r2SCAN-D4//ωB97X-D3(BJ) predicts that gaseous Ti(OiPr) (name: isopropoxotitanium) (remark: the doublet is spin-contaminated, so the true gap may differ much; a ground state's spin is unsure) has an electronic energy of the doublet relative to the quartet of 0.19 eV.
GGA-PBEsol gives monoclinic (P21/c) ZrO2 with Sn on 3.12% of the cation sites and uncompensated vacancies on 3.12% of the O sites (stress-free, one quasi-random Zr31SnO62 cell) (remark: not checked against measurements) a short lattice constant of the pseudocubic cell of 5.126 angstrom, a median of the three pseudocubic lattice parameters of 5.193 angstrom and a largest pseudocubic lattice parameter of 5.315 angstrom.
PBEsol on r2SCAN geometries predicts that a single Pb atom inserted into an amorphous SiCN:H network with 39 at.% H (charge +2, Fermi level at mid-gap, mean over cells' lowest sites) (remark: not checked against measurements; the glass is a bond-switching model; the glass settled further in some cells) has a formation energy in the Pb-rich limit (bulk Pb reference) of 3.17 eV and a solution energy relative to a free Pb atom of -0.18 eV.
r²SCAN predicts that the Σ97 (5 5 12)[1-10] symmetric tilt grain boundary in bcc Mo has a minimum Mo-Mo internuclear distance of 2.46 angstrom.
ωB97M-V/C-PCM//B3LYP-D4 predicts that H3O⁺-mediated Si–N hydrolysis in the SiN_x cluster model Si(NH2)3-NH2 in aqueous acid (3 further explicit waters, etchant at 1 mol/L, associative path) (remark: this method missed its lab check) has a Gibbs free energy of the reactant complex relative to the separated reactants at 25 °C of -29.5 kJ/mol, a free energy of the Si–O bond-forming transition state TS1 relative to the isolated reactants at 25 °C of -6.3 kJ/mol, a ΔG for forming the first intermediate, an adduct, from the separate reactants at 25 °C of -17.6 kJ/mol, a TS2 free energy vs. free reactants (3 H transfers, 25 °C) of -5.2 kJ/mol, a G_rel of intermediate 2 (adduct, 25 °C, reference: reactants at infinite separation) of -94.3 kJ/mol and a ΔG(TS3, Si–N cleavage) vs. separated reactants at 25 °C of -59.2 kJ/mol.
transition-state theory on r2SCAN+rVV10 predicts that the reaction BuSH → SBu* + H* (by S-H scission, with the H going to the surface's N; BuSH = butanethiol) on bare TiN(100) slab (1.16 nm² cell, gas at 10 Pa) (remark: this method missed its lab check on sticking probabilities; the product can fall back, so it assumes a further step that takes 1 s; with estimated vibrations) has a common logarithm of the net per-site reaction rate in s⁻¹ at 150 °C, competition from other reactions ignored of -0.8, a common logarithm of the net per-site reaction rate in s⁻¹ at 250 °C, competition from other reactions ignored of -3.3, a common logarithm of the net per-site reaction rate in s⁻¹ at 350 °C, competition from other reactions ignored of -4.9 and a common logarithm of the net per-site reaction rate in s⁻¹ at 450 °C, competition from other reactions ignored of -6.0.
transition-state theory on rev-vdW-DF2//r2SCAN+rVV10 predicts that the reaction O-H* + AlMe2(OiPr) → O-AlMe(OiPr)* + CH4 (AlMe2(OiPr) = isopropoxodimethylaluminium) at a full inhibitor layer of acetic acid (bound by AcOH + OH* → C2H3O2* + H2O; 5.4 per nm²), less one molecule per cell, on amorphous Al2O3 with 7.2 OH per nm² (1.11 nm² cell, gas at 10 Pa) (remark: not checked against measurements; one patch of a glass that a learned potential made; the reference layer relaxed to a lower form; the slab has a lower form; with estimated vibrations) has a common logarithm of the net per-site reaction rate in s⁻¹ at 150 °C, competition from other reactions ignored of -6.7, a common logarithm of the net per-site reaction rate in s⁻¹ at 250 °C, competition from other reactions ignored of -6.1 and a common logarithm of the net per-site reaction rate in s⁻¹ at 350 °C, competition from other reactions ignored of -5.7.
transition-state theory on rev-vdW-DF2//r2SCAN+rVV10 gives dimethylbis(methylcyclopentadienyl)hafnium adsorbed on a full inhibitor layer of aniline (bound by aniline → C6H6N* + ½ H2; 2.0 per nm²), less one molecule per cell, on W(110) (clean surface) (1.48 nm² cell) (remark: not checked against measurements; with estimated vibrations) an Arrhenius E_des for intact molecular desorption at 250 °C of 1.28 eV, a log10(k_des/s⁻¹) for molecular desorption at 150 °C of 4.9, a log10(k_des/s⁻¹) for molecular desorption at 250 °C of 7.8 and a log10(k_des/s⁻¹) for molecular desorption at 350 °C of 9.8.